Computed values

| Crystal | Case | Method | Remark | Result |
|---|---|---|---|---|
| O-atom transfer MoO3(g) + CO(g) → MoO2(g) + CO2(g) | - | ωB97X-D3(BJ) | - | Mo-O distance (reacting bond in the first reactant) 1.69 Å; Mo-O Mayer bond order (reacting bond in the first reactant) 1.84; Hirshfeld charge on the Mo in the first reactant 1.13 e |
| gaseous RhOBr | name: bromooxorhodium | CCSD(T)//ωB97X-D3(BJ) | not checked against measurements; a ground state's spin is unsure | adiabatic ionization energy 9.76 eV |
| acetylacetone (enol) adsorbed on bare rutile SnO2(110) | coverage 0.78 per nm², intact | HSE06-D3//r2SCAN+rVV10 | depends on the slab's thickness; at best metastable, as a reacted form is lower in r2SCAN+rVV10 | adsorption energy (negative if bound) -2.09 eV |
| (101) surface of α-cristobalite SiO2 with a single-silanol density of 4.9 nm⁻² | etch step (*O)3TiF + HCl(g) → (*O)2TiClF···*OH (HCl adding across the Ti-O back bond; Ti in place of the reacting Si atom), 1.63 nm² surface cell | transition-state theory on RPBE//r2SCAN+rVV10 | r2SCAN+rVV10 missed its lab check on barriers | log10 of the rate of crossing the barrier in s⁻¹ (from the gas at 1 Torr, per free site, 25 °C) -7.1; log10 of the rate of crossing the barrier in s⁻¹ (from the gas at 1 Torr, per free site, 250 °C) -2.9; log10 of the rate of crossing the barrier in s⁻¹ (from the gas at 1 Torr, per free site, 600 °C) -0.6; log10 of the rate constant of crossing the barrier in s⁻¹ (from the adsorbed state, 25 °C) 1.0 |